An In atom (bonded to 5 O; 3.94 Å from the defect) at an O vacancy holding two H (charge +2; as one H on metal and a hydroxyl; the missing O was bonded to 3 In; nearest metals In at 1.9 Å, In at 2.2 Å, In at 2.7 Å, In at 3.1 Å and In at 3.3 Å) in amorphous ternary oxide containing indium and zinc in a mole ratio of 5 to 1 was studied in HSE06 on r2SCAN geometries (remark: such values missed their lab check, which had only other elements; a learned potential made the glass), where its ¹¹⁵In C_Q equals -200 MHz. Within HISS, Mo on In's site next to a vacancy of In in bixbyite In2O3 [Ia-3] (on the In site with 6 O neighbours at a mean 2.18 Å and the In site with 6 O neighbours at a mean 2.19 Å, net spin 1 μB at charge +1 and 0 μB at charge 0) (remark: one charge is never the lowest (negative U); the host also self-traps holes; such barriers missed their lab check, and real ones can be far lower) is found to have a non-radiative hole-capture barrier by Marcus theory, starting from charge state 0 of 0.02 eV.